First-principles data

PET-MAD-S 1.6 (machine-learned potential) gives MgScPtRh (space group F-43m) an E_form of -1.02 eV atom⁻¹. vdW-DF3-opt1 predicts that ZnGeSe2 (space group P3m1) has an E_form of -0.41 eV atom⁻¹.